{"formula": "TiNbSi₄", "sg": "F222", "case": "neutral silicon antisite on the niobium site, simulation box of 36 atoms", "xc": "PW91", "density of states within about 0.4 eV of the Fermi energy [states/eV per atom]": 0.356}
{"formula": "PtNi₃", "sg": "Cmmm", "xc": "DFT (LDA)", "density of states within about 0.4 eV of the Fermi energy [states/eV per atom]": 1.544, "spin polarization around the Fermi energy [%]": -52.73, "highest spin magnetic moment among all atomic sites [Bohr magnetons]": 0.750}
{"formula": "ordered Cd₀.₅Hg₀.₅S₀.₂₅Se₀.₇₅", "sg": "Pm", "xc": "MACE-MPA-0 (machine-learned potential)", "E_f [eV atom⁻¹]": -0.42}
{"formula": "D022 vanadium trialuminide", "case": "(100) slab, 3.8 Å thick layer", "xc": "DFT-PBEsol", "density of states within about 0.2 eV of the Fermi energy [states/eV per atom]": 0.810, "spin polarization around the Fermi energy [%]": -5.47, "highest spin magnetic moment among all atomic sites [Bohr magnetons]": 1.380}